First-principles data

r2SCAN+D3(BJ) predicts that Te_Se (site 4 of 4) in Ga3Se2S (No. 156) (1/12 substitution) has a substitution energy of 0.75 eV.

r2SCAN+D3(BJ) predicts that As substituting for S (site 3 of 7) in TaMo3S7Se (P3m1) (1 in 28) has a substitution energy of 2.54 eV.

LDA predicts that Cd substituting for Si in β-Y2Si2O7 (C2/m) (1 in 6) (remark: doubtful: it includes the strain energy of another functional's geometry) has a substitution energy of 11.55 eV.

r²SCAN predicts that Cd_Ta in double perovskite TaAlSr2O6 (No. 225) (1/4 substitution) has a substitution energy of 13.38 eV.

r2SCAN+rVV10 predicts that Pd_Ni in Al10NiMo (No. 148) (1/4 substitution) has a substitution energy of -0.66 eV.

HSE predicts that Se_As in MgSiPAs (No. 24) (1/10 substitution) (remark: doubtful: it includes the strain energy of another functional's geometry) has a substitution energy of 0.62 eV.

r2SCAN+D4 gives S_Se in Ag2Ba2SeTeF2 (No. 99) (1/4 substitution) (remark: doubtful: it includes the strain energy of another functional's geometry) a substitution energy of -0.04 eV.

HSE predicts that Zn_Mn (4-fold site) in NiMn5S8 (No. 119) (1/10 substitution) (remark: doubtful: it includes the strain energy of another functional's geometry) has a substitution energy of -0.17 eV.

rev-vdW-DF2 predicts that Ta substituting for Ti in Ti2RuAu (P4/mmm) (1 in 16) (remark: doubtful: it includes the strain energy of another functional's geometry) has a substitution energy of 0.66 eV.

GGA-PBEsol predicts that Cr_Nb (6-fold site) in Nb3Si2 (No. 127) (1/18 substitution) has a substitution energy of 1.60 eV.

r²SCAN predicts that Si_Al (site 3 of 3) in AlGaAs2 (No. 156) (1/9 substitution) has a substitution energy of 2.16 eV.

HSE predicts that Pb_V in V (No. 229) (1/54 substitution) (remark: doubtful) has a substitution energy of -0.96 eV.

r2SCAN+D3(BJ) gives P_S (site 1 of 3) in Ga3In5Se5S3 (No. 156) (1/9 substitution) a substitution energy of 1.59 eV.

rVV10 gives Fe_Bi (site 4 of 4) in Bi8Te3 (No. 12) (1/24 substitution) (remark: doubtful) a substitution energy of 2.50 eV.

GGA-PBEsol gives Zr_W (next to 4 Ag, 4 Al and 4 Cu) in Al3CuAg2W2 (No. 99) (1/8 substitution) a substitution energy of -1.51 eV.

GGA-PBEsol predicts that Ag_Au (next to 12 Au) in Au3Ni (No. 123) (1/24 substitution) has a substitution energy of -0.16 eV.